## Ti3Ta2C4 (space group P-3m1), rich: C
r²SCAN results
surface energy of the easiest face's energetically favored termination at the upper limit of the C chemical potential: 2.10 J m⁻²
WF of the most easily formed facet in its most stable termination at the carbon-rich chemical potential limit: 4.39 eV

## cubic Sr₃AlO (space group Pm-3m)
r²SCAN results
compression modulus: 43 GPa

## monoclinic Pd₆Ag₃Ge (space group C2/m)
r²SCAN results
volume per atom: 16 Å^3/atom

## trigonal BaTa₂O₆ (barium metatantalate) (space group P-31m)
evGW0 results
calculated energy gap: 7.0 eV
measured: BaTa2O6 (orthorhombic): band gap 4.1 eV